DFT results

When SmVO₃ in Pnma (bands: r2scan) is calculated with constrained RPA (on r2SCAN's bands without spin), the cRPA Hubbard U for the frontier d bands is 3.5 eV, the intra-atomic exchange parameter J_cRPA for the frontier d states is 0.42 eV, the U_cRPA/W for the frontier d states is 1.89 and the interionic electron-transfer cost normalised to the hopping-induced spread of the orbitals is 1.62.